First-principles data

Q: What does PET-OMat-S (machine-learned potential) give for a tantalum atom occupying a niobium lattice site in NbHf$_{2}$S$_{3}$Te$_{3}$ [P3m1] (1 in every 4 substituted) (remark: doubtful: it includes the strain energy of another functional's geometry)?
A: The substitution energy is 0.08 eV.

Q: What does r2SCAN give for Zn substituting for Si in A15 W3Si [Pm-3n] (1 in 8)?
A: The substitution energy is 0.61 eV.

Q: What does rMS-RPBEl give for a gold atom occupying a palladium lattice site (12-fold site) in Pd$_{5}$YSi [P4/mmm] (1 in every 20 substituted) (remark: doubtful: it includes the strain energy of another functional's geometry)?
A: The substitution energy is 0.23 eV.

Task: estimate the PBEsol result for a tantalum atom occupying a tungsten lattice site in B2 W$_{0.5}$Mo$_{0.5}$ (1 in every 16 substituted).
Answer: substitution energy -0.63 eV

Q: What does PBEsol give for a vanadium atom occupying a molybdenum lattice site (site 1 of 2) in gadolinium molybdate [P-42$_{1}$m] (1 in every 6 substituted)?
A: The substitution energy is 1.21 eV.

Task: estimate the r2SCAN result for Ti substituting for W in TaWMo3N5 [P3m1] (1 in 4).
Answer: substitution energy -4.15 eV

Task: estimate the PBEsol result for an iron atom occupying a copper lattice site (site 1 of 2) in In$_{2}$Cu$_{2}$PdPtZr$_{2}$ [P-4m2] (1 in every 8 substituted).
Answer: substitution energy 0.57 eV

Q: What does MACE-MPA-0 (machine-learned potential) give for an iron atom occupying a copper lattice site (9-fold site) in Sn$_{2}$Cu$_{4}$Sc$_{3}$ [P31m] (1 in every 12 substituted)?
A: The substitution energy is 1.11 eV.

Task: estimate the HSE06 result for a nickel atom occupying a cobalt lattice site in CoRuHfSc [F-43m] (1 in every 8 substituted) (remark: doubtful: the cells may be in different spin or electronic states, so their differences needn't come from the stated change).
Answer: substitution energy -4.35 eV

Task: estimate the BEEF-vdW result for a gold atom occupying a copper lattice site in 3R-copper indium oxide (1 in every 7 substituted).
Answer: substitution energy 0.66 eV

Q: What does r²SCAN+D3(BJ) give for an antimony atom occupying a bismuth lattice site in tetradymite Bi$_{2}$Te$_{2}$S (1 in every 14 substituted)?
A: The substitution energy is 0.38 eV.

Q: What does PBEsol give for a gallium atom occupying an aluminum lattice site in hexagonal cesium tetrafluoroaluminate [P-62m] (1 in every 6 substituted)?
A: The substitution energy is 3.67 eV.

Q: What does PET-MAD-S 1.6+D3(BJ) (machine-learned potential) give for P substituting for Se (3-fold site) in orthorhombic Sb2Se3 [Pnma] (1 in 24)?
A: The substitution energy is 1.15 eV.

Task: estimate the HSE06 result for an yttrium atom occupying a gold lattice site (next to 10 Au and 2 Sn) in SnAu$_{5}$ [R32] (1 in every 20 substituted) (remark: doubtful: it includes the strain energy of another functional's geometry).
Answer: substitution energy -2.13 eV

Q: What does PET-OMat-S (machine-learned potential) give for a phosphorus atom occupying a sulfur lattice site in a sheet of CoTeS (1 in every 12 substituted)?
A: The substitution energy is 0.27 eV.

Q: What does optB86b-vdW give for Sn substituting for Mg in MgTi3C [Pm-3m] (1 in 8) (remark: doubtful: it includes the strain energy of another functional's geometry)?
A: The substitution energy is -1.94 eV.

Task: estimate the optPBE-vdW result for a nickel atom occupying a gold lattice site in AuCo$_{2}$Sc$_{5}$ [Fmmm] (1 in every 4 substituted) (remark: doubtful: it includes the strain energy of another functional's geometry).
Answer: substitution energy 1.02 eV

Task: estimate the r2SCAN result for Sc substituting for Ca (12-fold site) in Ca3Pd9B2Ge [P-3] (1 in 9).
Answer: substitution energy -0.73 eV

Task: estimate the r²SCAN+SOC result for a substitutional vanadium impurity in hcp ruthenium [P6$_{3}$/mmc] (1 in every 36 substituted) (remark: doubtful: it includes the strain energy of another functional's geometry).
Answer: substitution energy -0.65 eV

Task: estimate the PET-OMAD-S (machine-learned potential) result for a molybdenum atom occupying a zirconium lattice site (site 1 of 4) in TiZr$_{4}$HfN$_{6}$ [P3m1] (1 in every 16 substituted).
Answer: substitution energy 3.39 eV

Task: estimate the HSE06 result for Ti substituting for Mn in Li2MnBr5 [Cm] (1 in 4) (remark: doubtful: it includes the strain energy of another functional's geometry).
Answer: substitution energy -2.29 eV

Q: What does PBEsol give for a tantalum atom occupying a silver lattice site in alpha′-InAg$_{3}$ (1 in every 24 substituted) (remark: doubtful)?
A: The substitution energy is 1.34 eV.

Task: estimate the PET-OMat-S (machine-learned potential) result for a molybdenum atom occupying a titanium lattice site in Co$_{7}$Ti$_{4}$Ge$_{6}$ [Im-3m] (1 in every 8 substituted).
Answer: substitution energy 1.92 eV

Task: estimate the PBEsol result for a copper atom occupying a manganese lattice site in AlMnF$_{5}$ [Cmcm] (1 in every 6 substituted).
Answer: substitution energy 2.30 eV

Task: estimate the PBEsol result for a titanium atom occupying a scandium lattice site in Ga$_{2}$Cu$_{2}$ScY [P-3m1] (1 in every 6 substituted).
Answer: substitution energy 0.57 eV

Q: What does BEEF-vdW give for a lutetium atom occupying a lanthanum lattice site (6-fold site) in AlPt$_{9}$La$_{3}$B$_{2}$ [P-3m1] (1 in every 6 substituted) (remark: doubtful: it includes the strain energy of another functional's geometry)?
A: The substitution energy is 0.45 eV.

Q: What does r²SCAN+rVV10 give for an As atom occupying a Se lattice site (AsSe) in Pb4SSeTe2 [R-3m, no. 166] (1-in-4 replacement) (remark: doubtful)?
A: The substitution energy is 1.64 eV.

Task: estimate the PET-OMat-S+D3(BJ) (machine-learned potential) result for Cd substituting for Al in Ga5AlP2Sb4 [P3m1] (1 in 4).
Answer: substitution energy 0.66 eV

Q: What does r²SCAN+D3(BJ)-ATM give for an iodine atom occupying a tellurium lattice site (site 5 of 6) in ordered Cd$_{0.375}$Zn$_{0.625}$Te [Pmm2] (1 in every 16 substituted) (remark: doubtful)?
A: The substitution energy is 0.95 eV.

Q: What does r2SCAN give for an arsenic atom occupying a nickel lattice site in Ni$_{2}$ZrSi$_{2}$ [I4/mmm] (1 in every 10 substituted)?
A: The substitution energy is 2.94 eV.

Q: What does r²SCAN+D3(BJ)-ATM give for a zinc atom occupying a bismuth lattice site (6-fold site) in beta-bismuth niobate (1 in every 4 substituted)?
A: The substitution energy is 1.49 eV.

Task: estimate the PBEsol result for a lead atom occupying a gallium lattice site (8-fold site) in Ga$_{4}$Zr$_{5}$ [P6$_{3}$/mcm] (1 in every 16 substituted).
Answer: substitution energy 1.57 eV